Simulation summary

compound	space group	method	result
La2MgPd2	P4/mbm	r2SCAN	plasma frequency 3.26 eV; rms Fermi velocity 3.93 ×10⁵ m/s; resistivity times mean free path 19.3 ×10⁻¹⁶ Ω m²; lowest plasma frequency 3.15 eV; highest plasma frequency 3.47 eV; resistivity times mean free path along best axis 15.8 ×10⁻¹⁶ Ω m²
Bi2In8Zn	Immm	r2SCAN	interband ε2 (0.5 eV) 171; interband ε2 (0.75 eV) 116; interband ε2 (1 eV) 87; interband ε2 (1.25 eV) 63; interband ε2 (1.5 eV) 44; interband ε2 (2 eV) 22
Tc2AmO8	P-3m1	r2SCAN+rVV10	interband ε2 (3 eV) 1.3; interband ε2 (5 eV) 3.6
K4ThMo4O16	I41/a	r2SCAN shifted to the HSE06 gap	refractive index at long wavelengths 1.84; electronic permittivity 3.37; refractive index at 589 nm 1.87; birefringence at long wavelengths 0.007; birefringence at 589 nm 0.008; Abbe number 31